DFT-PBEsol gives NiPtSi2 (space group Pmc21, #26) (uniaxial [010] strain of +1.2%) a near-Fermi-level density of states (DOS, window half-width ≈ 0.2 eV) of 0.261 states/eV per atom, a strain energy Es of 1.193 meV/atom and a uniaxial normal stress (compression negative) of 2.253 GPa.
DFT-PBE gives Ni3RuGe3Si (space group Pm, #6) ((001) plane strained biaxially by +1.2%) a V/N of 14 Å³ per atom.
DFT-HSE06 predicts that Nb2Se5 (space group Pmmn, #59) has a theoretical bandgap energy of 0.0 eV.
DFT-PBE gives an atomically thin sheet of GeSb2SeTe3 (uniaxial Δa/a0 = -1%, with a the shortest lattice vector) an electron effective mass of 0.11 m_0.
DFT-PBE gives Zn2InAl3O8 (space group Cm) (-4.5% biaxial strain in the (010) plane) a strain energy Es of 38.95 meV/atom and an average in-plane normal stress (+ tensile, − compressive) of -12.49 GPa.
GFN1-xTB (tight binding) predicts that hexagonal-diamond Ge (space group P63/mmc) has a K0 of 70 GPa. Experiment gives Ge (Fd-3m) a bulk modulus of 77 GPa (298 K).
PET-OMat-S (machine-learned potential) gives TaMoCo6 (space group P-6m2) (-1.5% biaxial strain in the (0001) plane) a strain energy Es of 8.517 meV/atom and an average in-plane normal stress (+ tensile, − compressive) of -7.940 GPa.
DFT-PBEsol gives ordered In0.75Ga0.25P (space group P-43m, #215) (uniaxial [111] strain of -1%) a V/N of 24 Å³ per atom.
DFT-PBEsol predicts that Pt3PdTi4Si4 (space group P-43m, #215) has an isotropic Poisson ratio (VRH) of 0.321, a longitudinal sound speed in the polycrystalline material of 5.691 km s⁻¹, a transverse sound velocity vt of the polycrystalline aggregate of 2.924 km s⁻¹ and a Debye temperature (elastic) of 382.7 K.
PET-OMat-S (machine-learned potential) predicts that Cu5Pd5EuK (space group Cmm2, #35) has a K0 of 92 GPa.
optB88-vdW predicts that WTaSe4 (space group P-6m2, #187) (uniaxial [11-20] strain of +2%) has a near-Fermi-level density of states (DOS, window half-width ≈ 0.2 eV) of 0.437 states/eV per atom.
DFT-PBE predicts that Ni3SO6 (space group R3, #146) (+1.5% biaxial strain in (0001), no Poisson relaxation) (remark: not the ground state) has a nearest-neighbor distance averaged over all atoms of 1.817 Å, a minimum distance from S to its nearest neighbors of 1.630 Å and a longest S bond length in the first coordination shell of 1.882 Å.
rev-vdW-DF2 gives a sheet of GeSb2Se4 (remark: doubtful) an electron affinity of 5.8 eV.
vdW-DF2 predicts that AlAuO2 (space group P4/mmm, #123) (remark: doubtful: the average over energy may be far from the value at the Fermi level itself, and can even change the other way) has a near-Fermi-level density of states (DOS, window half-width ≈ 0.2 eV) of 0.453 states/eV per atom.
MACE-MPA-0 (machine-learned potential) predicts that ordered Sn0.2Si0.8C (space group I-4m2, #119) (remark: without LO-TO splitting) has a highest-frequency Γ mode without LO–TO splitting of 815 cm^-1.
DFT-PBE predicts that VNb3O8 (space group P2/m, #10) ((001) plane strained biaxially by -3%) has a cell length a of 4.685 Å, a unit-cell parameter b of 2.895 Å, a unit-cell parameter c of 10.00 Å, a crystal density of 5.601 g cm⁻³, a nearest-neighbor distance averaged over all atoms of 1.984 Å and a minimum distance from V to its nearest neighbors of 1.990 Å.